Computed values

Formula & System & Method & Remark & Migration barrier of the pair of substitutional As and a vacancy on Rh sites (along [-101]) [eV] & Migration barrier of the pair of substitutional As and a vacancy on Rh sites (along [1-21]) [eV] \\
\hline
interphase-boundary diffusion of As along coincidence-matched Rh(111)/Al-terminated α-Al$_{2}$O$_{3}$(0001) & near-coincidence 3:1 cell, rotated through 30°, Al$_{2}$O$_{3}$ layer under -2.2% and -2.2% in-plane strain & PBEsol & the same calculation in r2SCAN missed its lab check; an idealized interface; the cell's two interfaces act on each other across the thin layer & 1.55 & 1.55 \\